DFT results

r²SCAN molecular dynamics run on TMS-capped α-cristobalite SiO2(101) with 2.4 nm⁻² OSi(CH3)3 and 2.4 nm⁻² OH, one impact of a neutral 25 eV Ar atom, incident along the normal, on a line that passes 1.79 Å from H 0.4 Å above the top and 1.19 Å from H 0.1 Å below the top, slab at 0 K, depths below the host's highest atom, negative above it (remark: the total energy wasn't well conserved; one trajectory, not a mean) finished: projectile's kinetic energy 1.2 fs into the simulation = 25.02 eV, projectile's kinetic energy 7.1 fs into the simulation = 24.91 eV, projectile's kinetic energy 13 fs into the simulation = 24.37 eV, projectile's kinetic energy 19 fs into the simulation = 22.88 eV, projectile's kinetic energy 25.1 fs into the simulation = 21.05 eV, projectile's kinetic energy 31.5 fs into the simulation = 20.24 eV